Computed values

We ran DFT-HSE06 on Pa2BaO6 in P6_3/mcm, hexagonal and found that its calculated smallest direct gap is 5.26 eV and its calculated band gap including spin-orbit coupling is 4.92 eV.
When PbS in R3 is calculated with DFT-PBE, the calculated smallest direct gap is 1.71 eV. In experiments on PbS (rocksalt, Fm-3m), the smallest direct gap is 0.41 eV (300 K).
We ran DFT-HSE06 on Hf2CO2 in P-3m1, trigonal and found that its calculated smallest direct gap is 2.81 eV.
We ran r2SCAN+U on manganous fluoride (MnF2) in I4/m, tetragonal and found that its calculated smallest direct gap is 3.73 eV. In experiments on MnF2 (rutile, P42/mnm), the band gap is 9.0 eV.
When cobalt phosphosulphide (CoPS) in Pca2_1, orthorhombic is calculated with DFT-HSE06, the calculated smallest direct gap is 2.57 eV.
We ran DFT-r2SCAN on BaNa4I5 in P4/nmm, tetragonal and found that its calculated smallest direct gap is 1.02 eV.
We ran DFT-r2SCAN on NiRbO in Cmcm, orthorhombic and found that its calculated smallest direct gap is 0.41 eV.
When BaSb2O4 in C2/c, monoclinic is calculated with DFT-HSE06, the calculated smallest direct gap is 3.34 eV.